Computed values

molecule of O₂ occupying an interstice in an amorphous oxide of Ga and Zn in the atomic ratio 5:1 by HSE (remark: a learned potential made the glass; not checked against measurements, and a related check on crystals missed) → standard deviation σ of the (0/-2) transition energy level over sites adjoining voids 0.11 eV, standard deviation σ of the (0/-1) transition energy level over sites adjoining voids 0.23 eV, standard deviation σ of the (-1/-2) transition energy level over sites adjoining voids 0.15 eV